Calculated properties

cubic InAl₃P₄ (P4̄3m), tin on the phosphorus site (SnP), chemically ordered alloy
functional: r2SCAN meta-GGA
remark: this charge state isn't settled
dNN(Sn–Al) at q = +2: 2.63 Å
off-center displacement of Sn (charge state +2): 0.32 Å
dNN(Sn–Al) at q = +1: 2.58 Å
off-center displacement of Sn (charge state +1): 0.21 Å